DFT results

Q: What does r2SCAN+rVV10 give for the reaction Mo(MeCp)(CO)2(NO) → Mo(MeCp)(CO)(NO)* + CO (Mo(MeCp)(CO)2(NO) = dicarbonyl(methylcyclopentadienyl)(nitrosyl)molybdenum) at a full inhibitor layer of acetylacetone (enol) (bound by Hacac + NH2* → C5H7O2* + NH3; 3.4 per nm²), less one molecule per cell, on a-Si3N4 with 4.3 NH2/nm² and 4.3 NH/nm² (lateral cell area: 1.16 nm²) (remark: an unconfirmed saddle; one patch of a glass that a learned potential made; the slab has a lower form)?
A: The qB(reacting N, TS) from Bader charge analysis is -1.52 e, the qB(reacting Mo, TS) from Bader charge analysis is 1.59 e and the qB(reacting C, TS) from Bader charge analysis is 1.07 e.